With SevenNet-l3i5 (machine-learned potential), we obtain for cubic PtS in Fm3̄m an isotropic shear modulus μ (Hill approximation) of 13.61 GPa, a Hill-averaged Young's modulus of 39.45 GPa, an elastic modulus C11 of 140.4 GPa, an elastic modulus C12 of 126.9 GPa, an elastic modulus C44 of 21.75 GPa and a ν (Hill average) of 0.450. With PET-OMat-S (machine-learned potential), we obtain for NiCu8 in I4/mmm an isotropic shear modulus μ (Hill approximation) of 54.37 GPa, a Hill-averaged Young's modulus of 145.6 GPa, an elastic modulus C11 of 243.9 GPa, an elastic modulus C12 of 77.05 GPa, an elastic modulus C13 of 131.5 GPa and an elastic modulus C33 of 188.8 GPa. Calculations on monoclinic ordered Al₀.₅Ga₀.₅GeSe in P2/m with rVV10 yield an isotropic shear modulus μ (Hill approximation) of 20.24 GPa, a Hill-averaged Young's modulus of 51.12 GPa, a largest normal-mode wavenumber at the simulation cell's Brillouin-zone center of 363.9 cm^-1, an energy of mixing ΔE_mix (reference states: GaGeSe and AlGeSe, both in space group R3̄m) of -3.727 meV/atom and a ν (Hill average) of 0.263. Calculations on tetragonal CsRbSe in P4/nmm with SevenNet-0 (machine-learned potential) yield an isotropic shear modulus μ (Hill approximation) of 5.17 GPa, a Hill-averaged Young's modulus of 13.73 GPa, an elastic modulus C11 of 19.94 GPa, an elastic modulus C12 of 11.35 GPa, an elastic modulus C13 of 8.77 GPa and an elastic modulus C33 of 22.26 GPa. With EAM (force field), we obtain for tetragonal Fe₄Pt₅Ni in P4/mmm an isotropic shear modulus μ (Hill approximation) of 56.79 GPa, a Hill-averaged Young's modulus of 156.5 GPa, an elastic modulus C11 of 315.5 GPa, an elastic modulus C12 of 145.5 GPa, an elastic modulus C13 of 194.5 GPa and an elastic modulus C33 of 227.8 GPa. With PET-MAD-S 1.6 (machine-learned potential), we obtain for rhombohedral Pt₆Ga₈Si in R3̄ an isotropic shear modulus μ (Hill approximation) of 42.97 GPa, a Hill-averaged Young's modulus of 117.2 GPa, an elastic modulus C11 of 199.4 GPa, an elastic modulus C12 of 109.9 GPa, an elastic modulus C13 of 120.6 GPa and an elastic modulus C33 of 182.5 GPa. Calculations on rhombohedral Ca₂Pd₆Si in R3̄m with PET-OMat-S (machine-learned potential) (remark: doubtful) yield an isotropic shear modulus μ (Hill approximation) of 11.63 GPa, a Hill-averaged Young's modulus of 33.64 GPa, an elastic modulus C11 of 157.4 GPa, an elastic modulus C12 of 79.32 GPa, an elastic modulus C44 of 3.51 GPa and a ν (Hill average) of 0.447. With PET-MAD-S 1.6 (machine-learned potential), we obtain for rhombohedral ordered Rb₂S₀.₅Se₀.₅ in R3̄m an isotropic shear modulus μ (Hill approximation) of 7.22 GPa, a Hill-averaged Young's modulus of 18.83 GPa, an elastic modulus C11 of 25.18 GPa, an elastic modulus C12 of 10.94 GPa, an elastic modulus C13 of 11.96 GPa and an elastic modulus C33 of 24.47 GPa. Calculations on RhCo3 in Pm-3m with r2SCAN (remark: doubtful) yield an isotropic shear modulus μ (Hill approximation) of 99.81 GPa, a Hill-averaged Young's modulus of 258.8 GPa, an elastic modulus C11 of 289.9 GPa, an elastic modulus C12 of 173.2 GPa, an elastic modulus C44 of 143.0 GPa and a ν (Hill average) of 0.297. Calculations on orthorhombic CdHg₂Te₃ in Pmm2 with PBEsol yield an isotropic shear modulus μ (Hill approximation) of 13.89 GPa, a Hill-averaged Young's modulus of 37.52 GPa and a ν (Hill average) of 0.350. With MACE-MPA-0 (machine-learned potential), we obtain for cubic TiO in Fm3̄m an isotropic shear modulus μ (Hill approximation) of 70.86 GPa, a Hill-averaged Young's modulus of 191.8 GPa, an elastic modulus C11 of 351.3 GPa, an elastic modulus C12 of 150.9 GPa, an elastic modulus C44 of 56.03 GPa and a ν (Hill average) of 0.353. With SevenNet-0 (machine-learned potential), we obtain for hexagonal Mg₃Pt₂PdGa₃ in P6̄2m (remark: doubtful: it relaxed to a cell whose proportions differ from the given one's by over 8%) an isotropic shear modulus μ (Hill approximation) of 15.07 GPa, a Hill-averaged Young's modulus of 42.55 GPa, an elastic modulus C11 of 136.8 GPa, an elastic modulus C12 of 99.73 GPa, an elastic modulus C13 of 86.87 GPa and an elastic modulus C33 of 72.59 GPa.